Calculated properties

Crystal  Space group  Theory  Mean distance from the Zr site to its 11 nearest neighbours [Å]
TaZrSi<sub>4</sub>  Cm  DFT (r2SCAN)  2.877